Crystal  Case  Theory  Remark  Classical hole trapping barrier from configuration-coordinate potential energy curves, defect charge +1 before capture [eV]
beta-gallium oxide  pair made of Al at the Ga position and an O vacancy, Ga site with 6 O neighbours at a mean 2.00 Å and O site with 4 Ga neighbours at a mean 2.01 Å, magnetic moment 0 μ_B at q = +2 and 1 μ_B at q = +1, metastable configuration at q = +1  r2SCAN  one charge is never the lowest (negative U); it has rearranged away from the named sites; the pair isn't bound at some charges; the host also self-traps holes; such barriers missed their lab check, and real ones can be far lower  0.78